Simulation summary

An atomically thin sheet of monoclinic Sb2S3 (antimony(III) sulfide) (C2/m) (2 layers) was studied in PBEsol+D3, where its ionization energy equals 5.75 eV.

An atomically thin sheet of orthorhombic ordered Hf0.5Zr0.25Ti0.25NBr (Fmm2) (2 layers) was studied in r2SCAN+D3(BJ) (remark: doubtful), where its ionization energy equals 6.67 eV.

Within WC, the (100) surface plane of tetragonal Sr2TiSnO6 (I4/m) (8.5 Å film) is found to have an ionization energy of 5.95 eV.

In experiments on Nb2O5 (phase not stated), the ionisation energy is 7.79 eV. Within DFT (PBEsol), the (010) surface plane of orthorhombic Nb2O5 (niobia) (Pmmn) (12.9 Å film) is found to have an ionization energy of 5.80 eV.